Computed values

When Ir(100): BH₂OC(CH₃)(CHC(CH₃)(O))* -> BHOC(CH₃)(CHC(CH₃)(O))* + H* is calculated with RPBE//rev-vdW-DF2 (remark: a bond is so stretched that an adsorbate may be little more than its pieces; a lower, chelated state may have been missed; no saddle was found on the path), the top of the proposed energy profile, referenced to the adsorbed reactant is 0.00 eV. We ran RPBE//rev-vdW-DF2 on SiH₂Cl₂* → SiHCl₂* + H* on Cl-precovered, Si-terminated NbSi₂(10-12) (9.1 Cl/nm²) (slab cell with a surface area of 1.53 nm²) (remark: the surface itself rearranges; the layer rearranges into a lower form than its reference; an adsorbed state may be short-lived; it may split as it lands; the layer has a lower arrangement that the search missed; counts from the reactant's rearranged layer; the top may be too high, as its layer is in a higher form than the reactant's; the search may have missed a lower arrangement of the layer; may include a further rebuilding of the surface; the barrier may be far too high, as the top wasn't joined to the reactant; no saddle, as the path falls straight to the products; the reactant is unbound in this method, so this means little) and found that its top of the proposed energy profile, referenced to the adsorbed reactant is 2.26 eV. When the surface reaction RhH(CO)₄(ads) → RhH(CO)₃(ads) + CO(ads) on NH-covered Rh(111) (6.0 NH per nm²) (slab cell with a surface area of 1.01 nm²) is calculated with rev-vdW-DF2 (remark: this method missed its lab check on clean surfaces' barriers; a bond is so stretched that an adsorbate may be little more than its pieces; the layer rearranges into a higher form than its reference, and a lower one may exist; an adsorbed state may be short-lived; it may split as it lands; no saddle, as the path falls straight to the products), the top of the proposed energy profile, referenced to the adsorbed reactant is 0.05 eV. When the reaction Cu(Me-amd)* → Cu(CH3NC(CH3)NCH2)* + H* on Al-terminated θ-CuAl2(001) precovered with 15.7 Al per nm² (1.46 nm² cell, Me-amd: N,N'-dimethylacetamidinate) is calculated with r2SCAN+rVV10//rev-vdW-DF2 (remark: the same calculation in rev-vdW-DF2 missed its lab check on clean surfaces' barriers; the surface itself rearranges; an adsorbed state may be short-lived; no saddle was found on the path), the top of the proposed energy profile, referenced to the adsorbed reactant is 1.52 eV. We ran r2SCAN+rVV10//rev-vdW-DF2 on the reaction Ru(Me-amd)2(CO)2* → Ru(Me-amd)(CO)2* + Me-amd* on Al-terminated RuAl(100) precovered with 22.3 Ru per nm² (1.61 nm² cell, Me-amd: N,N'-dimethylacetamidinate) (remark: the same calculation in rev-vdW-DF2 missed its lab check on clean surfaces' barriers; may include the slab's own magnetism; an adsorbed state may be short-lived; the surface itself rearranges; the layer rearranges into a higher form than its reference, and a lower one may exist; the search may have missed a lower arrangement of the layer; no saddle, as the path falls straight to the products) and found that its top of the proposed energy profile, referenced to the adsorbed reactant is 0.18 eV. We ran r2SCAN+rVV10//rev-vdW-DF2 on the reaction Ni(iPr-amd)2* → Ni(iPr-amd)* + iPr-amd* on Ni/Si-terminated NiSi(111) (iPr-amd: N,N'-diisopropylacetamidinate) (remark: the same calculation in rev-vdW-DF2 missed its lab check; the surface itself rearranges; no saddle was found on the path) and found that its top of the proposed energy profile, referenced to the adsorbed reactant is 0.92 eV and its E_a,app along the proposed path (gas-phase reactant as reference) is -2.96 eV. We ran rev-vdW-DF2 on the dissociation of adsorbed AlH₂(CH₃) into adsorbed AlH₂ and CH₃ on the Al-terminated NiAl(100) surface (remark: this method missed its lab check; no saddle was found on the path) and found that its top of the proposed energy profile, referenced to the adsorbed reactant is 0.62 eV and its E_a,app along the proposed path (gas-phase reactant as reference) is -2.14 eV. When the surface reaction Al(CH₃)₃Cl_ads → Al(CH₃)₂Cl_ads + CH₃_ads over Mo(321) is calculated with optB88-vdW//rev-vdW-DF2 (remark: the same calculation in rev-vdW-DF2 missed its lab check; no saddle, as the path falls straight to the products; further bonds break past the saddle), the top of the proposed energy profile, referenced to the adsorbed reactant is 0.05 eV. When Si₃H₈* → SiH₃SiH₂* + SiH₃* on the (100) face of CoSi, Co/Si-terminated, with 8.5 Cl nm⁻² preadsorbed (slab cell with a surface area of 1.17 nm²) is calculated with optB88-vdW//rev-vdW-DF2 (remark: the same calculation in rev-vdW-DF2 missed its lab check on clean surfaces' barriers; the surface itself rearranges; it may split as it lands; no saddle, and the path may rise further), the top of the proposed energy profile, referenced to the adsorbed reactant is 2.70 eV. We ran RPBE//rev-vdW-DF2 on SiBrI(a) → SiBr(a) + I(a) on the Si-terminated (111) face of TiSi₂, Strukturbericht C54 (remark: no saddle, as the path falls straight to the products) and found that its top of the proposed energy profile, referenced to the adsorbed reactant is 0.33 eV. We ran rev-vdW-DF2 on MoI₄* dissociation into MoI₃* and I* on the Si-terminated (112) surface of tetragonal MoSi₂ with 8.1 preadsorbed Cl atoms per nm² (slab cell with a surface area of 1.24 nm²) (remark: this method missed its lab check on clean surfaces' barriers; the surface itself rearranges; it may split as it lands; the layer has a lower arrangement that the search missed; the layer rearranges into a higher form than its reference, and a lower one may exist; may include a further rebuilding of the surface; no saddle, and the path may rise further) and found that its top of the proposed energy profile, referenced to the adsorbed reactant is 1.82 eV. When the reaction AlH3(N(CH3)3)* → AlH3* + N(CH3)3* on Al/Rh-terminated RhAl(110) precovered with 3.0 PF3 per nm² (slab cell with a surface area of 1.01 nm²) is calculated with rev-vdW-DF2 (remark: this method missed its lab check on clean surfaces' barriers; no saddle, and the path may rise further), the top of the proposed energy profile, referenced to the adsorbed reactant is 1.29 eV and the E_a,app along the proposed path (gas-phase reactant as reference) is -1.74 eV.